Computed values

When the reaction CCHCHCHC* → CHCHC* + CHC* on Ir(100) is calculated with optB88-vdW//rev-vdW-DF2 (remark: the same calculation in rev-vdW-DF2 missed its lab check), the activation barrier from the adsorbed reactant is 1.20 eV.
We ran RPBE//rev-vdW-DF2 on the reaction Ru(CO)4* → Ru(CO)3* + CO* on Ru/Si-terminated CsCl-type RuSi(110) precovered with 16.5 Ru per nm² (0.97 nm² cell) (remark: the program warned about an electronic state; an adsorbed state may be short-lived; it may split as it lands; the top lies below the separated reactants or products) and found that its activation barrier from the adsorbed reactant is -0.04 eV.